DFT results

According to PET-OMat-S (machine-learned potential), HfTiAu2 (P4mm) (at 2.5 GPa) has a volume of 18.0 Å³ per atom.

According to r2SCAN-L, Sn2TiHf (P4/mmm, No. 123) has a density of states within about 0.2 eV of the Fermi level of 0.539 states/eV per atom and a mean Fermi velocity of 4.422 10⁵ m/s.